[r2SCAN+rVV10 on rescaled r2SCAN geometries] tetragonal Ti2CN (I41/amd), O at a vacancy trap on the N sublattice, O neighboring 6 Ti, incl. N vacancy formation, μ_O from O2(g), μ_N from pure N (remark: not checked against measurements): energy of solution ΔE_sol (ZPE not included) = -1.94 eV, dissolution energy with r2SCAN zero-point correction = -1.92 eV